amorphous InGaZnO4 with 6.9 OH per nm², surface O atom (bonded to H and Ga, and to Si of the adsorbate; donating an H bond to O; 0.2 Å above the adsorbate-free surface's top heavy atom) beside intact adsorbed trisilylamine, coverage 0.86 per nm²; r²SCAN on r²SCAN+rVV10 geometries (remark: one small patch, and a learned potential made the glass; the surface is metastable, as it has a lower form; at best metastable, as a reacted form is lower); O Bader charge (ground state): -1.41 e; final-state Bader charge of O, including the core-hole charge: -1.04 e
freestanding AlN thin film with (100) surfaces and 9 cation layers derived from the Fm-3m rocksalt structure, nothing adsorbed on either face; one-shot HSE06 on r²SCAN+rVV10 orbitals and geometries (remark: not checked against measurements; the k-mesh can miss a band edge); E_vac − E_VBM averaged over both surfaces: 5.47 eV; χ (mean of both faces): 1.05 eV; calculated band gap (counting any surface states): 4.42 eV